Computed values

Within PBEsol, Zr on Si's site in MoSi2 [I4/mmm] (remark: not checked against measurements) is found to have a formation energy relative to the most stable Zr site in the extreme Mo-rich limit, where a native defect has zero formation energy of 0.00 eV, a formation energy relative to the most stable Zr site in the extreme Si-rich limit, where a native defect has zero formation energy of 5.97 eV and a ΔE_f relative to the most stable Zr site (midpoint chemical potentials) of 1.66 eV.